LDA predicts that hexagonal CsZnP (No. 187) has a min. optical phonon freq. at Γ (imag. as negative) of 71.62 1/cm.
MGGAC predicts that TiWCSi (R3m) (+2.4% biaxial strain in the (0001) plane) has a N(E) within ~0.2 eV of E_F of 0.549 states/eV per atom and a Fermi-surface average of v_F of 3.560 10⁵ m/s.
r2SCAN gives Hg3Zn2CdS3Se3 (Cm) a volume per atom of 25 Å3/atom.
PBEsol predicts that A15 Cr3Ru (No. 223) has a volume per atom of 12 Å3/atom.